Computed values

- reaction VCl<sub>2</sub>(g) + e⁻ → VCl⁺(g) + Cl⁻(g) + e⁻: PBE0-D3(BJ)//ωB97X-D3(BJ) (remark: not checked against measurements) 0 K thermochemical threshold energy 8.68 eV
- gas-phase reaction e + TaOBr → TaO + Br⁺ + 2e: ωB97M-V//ωB97X-D3(BJ) (remark: not checked against measurements; a ground state's spin is unsure) 0 K thermochemical threshold energy 15.24 eV
- gas-phase dissociative ionization e⁻ + TiCp(NH2)3 → Ti(NH2)3 + Cp⁺ + 2 e⁻: r2SCAN-D4//ωB97X-D3(BJ) (remark: not checked against measurements) 0 K thermochemical threshold energy 11.52 eV
- dissociative electron attachment to gas-phase ZrCl(OH)<sub>2</sub> producing ZrCl(OH)⁻ and OH: r2SCAN-D4//ωB97X-D3(BJ) (remark: not checked against measurements) 0 K thermochemical threshold energy 4.73 eV
- gas-phase dissociative ionization e⁻ + ScCl2(NHMe) → ScCl2 + NHMe⁺ (rearranged) + 2 e⁻: B2GP-PLYP-D3(BJ)//ωB97X-D3(BJ) (remark: not checked against measurements) 0 K thermochemical threshold energy 10.25 eV
- gas-phase dissociative electron attachment e⁻ + PH(iPr) → PH⁻ + iPr: r2SCAN-D4//ωB97X-D3(BJ) (remark: not checked against measurements) 0 K thermochemical threshold energy 1.47 eV
- C<sub>2</sub>H<sub>4</sub>⁺ + SiCl<sub>2</sub> + 2e⁻ fragmentation channel of gas-phase SiCl<sub>2</sub>(C<sub>2</sub>H<sub>4</sub>) under electron impact: r2SCAN-D4//ωB97X-D3(BJ) (remark: not checked against measurements) 0 K thermochemical threshold energy 11.34 eV
- the gas-phase dissociative ionization e⁻ + SiCl2(OSiMe3) → SiCl2 + OSiMe3⁺ (rearranged) + 2 e⁻: PBE0-D3(BJ)//ωB97X-D3(BJ) (remark: not checked against measurements) 0 K thermochemical threshold energy 9.94 eV
- gas-phase dissociative ionization e⁻ + TeCl(NEtMe) → TeCl⁺ + NEtMe + 2 e⁻: CCSD(T)//ωB97X-D3(BJ) (remark: not checked against measurements) 0 K thermochemical threshold energy 10.87 eV
- the gas-phase ion-pair formation e⁻ + MoCl5(NCO) → MoCl5⁺ + NCO⁻ + e⁻: B2GP-PLYP-D3(BJ)//ωB97X-D3(BJ) (remark: not checked against measurements) 0 K thermochemical threshold energy 7.40 eV
- gas-phase dissociative electron attachment e⁻ + i-C3F7 → CF3CCF3⁻ + F, parent molecule: heptafluoroisopropyl radical: r2SCAN-D4//ωB97X-D3(BJ) (remark: not checked against measurements) 0 K thermochemical threshold energy 2.13 eV
- O atom elimination from CrO<sub>2</sub>F upon gas-phase electron capture to leave the CrOF⁻ anion: CCSD(T)//ωB97X-D3(BJ) (remark: not checked against measurements; a large triples correction; spin-contaminated) 0 K thermochemical threshold energy 3.34 eV
- the gas-phase dissociative ionization e⁻ + MgF(NH2) → MgF + NH2⁺ + 2 e⁻: r2SCAN-D4//ωB97X-D3(BJ) (remark: not checked against measurements) 0 K thermochemical threshold energy 14.37 eV
- gas-phase dissociative electron attachment e⁻ + SeHEt → SeH + C2H5⁻: r2SCAN-D4//ωB97X-D3(BJ) (remark: not checked against measurements) 0 K thermochemical threshold energy 2.87 eV
- gas-phase DEA reaction MoCl<sub>2</sub> + e⁻ → MoCl + Cl⁻: ωB97M-V//ωB97X-D3(BJ) (remark: not checked against measurements) 0 K thermochemical threshold energy 0.35 eV
- gas-phase reaction e + BClI → BCl + I⁺ + 2e: CCSD(T)//ωB97X-D3(BJ) (remark: not checked against measurements) 0 K thermochemical threshold energy 11.95 eV
- gas-phase reaction e + GeHCl → GeCl + H⁺ + 2e: ωB97M-V//ωB97X-D3(BJ) (remark: not checked against measurements) 0 K thermochemical threshold energy 16.22 eV
- the gas-phase dissociative ionization e⁻ + Si(iBu)F3 → SiF3 + iBu⁺ (rearranged) + 2 e⁻: ωB97M-V//ωB97X-D3(BJ) (remark: not checked against measurements) 0 K thermochemical threshold energy 10.65 eV
- gas-phase reaction e + SbHF → SbH + F⁺ + 2e: PBE0-D3(BJ)//ωB97X-D3(BJ) (remark: not checked against measurements) 0 K thermochemical threshold energy 21.53 eV
- electron-induced breakup of a free Ni(CO) molecule into atomic nickel, the CO⁺ cation and 2 outgoing electrons: r2SCAN-D4//ωB97X-D3(BJ) (remark: not checked against measurements; the double hybrid and the other functionals disagree; an electronic state is unsure) 0 K thermochemical threshold energy 15.86 eV
- AlF⁺ + Br + 2e⁻ channel in electron ionization of gaseous AlFBr: PBE0-D3(BJ)//ωB97X-D3(BJ) (remark: not checked against measurements) 0 K thermochemical threshold energy 11.95 eV
- the gas-phase dissociative ionization e⁻ + IrF3(OH) → IrF2(OH)⁺ + F + 2 e⁻: ωB97M-V//ωB97X-D3(BJ) (remark: not checked against measurements) 0 K thermochemical threshold energy 13.57 eV
- reaction AsO<sub>2</sub>H(g) + e⁻ → AsO<sub>2</sub>⁺(g) + H⁻(g) + e⁻: ωB97M-V//ωB97X-D3(BJ) (remark: not checked against measurements) 0 K thermochemical threshold energy 12.14 eV
- the gas-phase ion-pair formation e⁻ + HNO3 → NO2⁺ + OH⁻ + e⁻, parent molecule: nitric acid: r2SCAN-D4//ωB97X-D3(BJ) (remark: not checked against measurements) 0 K thermochemical threshold energy 10.06 eV
- the gas-phase dissociative ionization e⁻ + nOctSH → CH3CH2CH2CH2CH2CH2CH2⁺ (rearranged) + CH2SH + 2 e⁻, parent molecule: 1-octanethiol: ωB97M-V//ωB97X-D3(BJ) (remark: not checked against measurements) 0 K thermochemical threshold energy 10.26 eV
- gas-phase dissociative ionization e⁻ + Nb(NtBu)H3 → NbH3 + NtBu⁺ (rearranged) + 2 e⁻: ωB97M-V//ωB97X-D3(BJ) (remark: not checked against measurements; unsure, as CCSD(T) disagrees; the double hybrid and the other functionals disagree; a structure keeps a stray imaginary mode) 0 K thermochemical threshold energy 11.77 eV
- gas-phase ion-pair formation e⁻ + 1-C6H12 → CH2CHCH2CH2CH2⁺ (rearranged) + CH3⁻ + e⁻, parent molecule: 1-hexene: PBE0-D3(BJ)//ωB97X-D3(BJ) (remark: not checked against measurements) 0 K thermochemical threshold energy 10.49 eV
- gas-phase reaction e + HfHF<sub>3</sub> → HfF<sub>3</sub> + H⁺ + 2e: ωB97M-V//ωB97X-D3(BJ) (remark: not checked against measurements) 0 K thermochemical threshold energy 16.90 eV
- gas-phase dissociative ionization e⁻ + BH(OMe) → BH⁺ + OCH3 + 2 e⁻: PBE0-D3(BJ)//ωB97X-D3(BJ) (remark: not checked against measurements) 0 K thermochemical threshold energy 14.79 eV
- gas-phase dissociative electron attachment e⁻ + Hf(NMe2)3(OH) → Hf(NMe2)2(OH)⁻ + NMe2: ωB97M-V//ωB97X-D3(BJ) (remark: not checked against measurements) 0 K thermochemical threshold energy 3.86 eV
- the gas-phase dissociative electron attachment e⁻ + GaMe2(OtBu) → GaMe2 + OtBu⁻: PBE0-D3(BJ)//ωB97X-D3(BJ) (remark: not checked against measurements) 0 K thermochemical threshold energy 2.27 eV
- HfF<sub>2</sub>⁺ + H + 2e⁻ channel in electron ionization of gaseous HfHF<sub>2</sub>: r2SCAN-D4//ωB97X-D3(BJ) (remark: not checked against measurements) 0 K thermochemical threshold energy 10.62 eV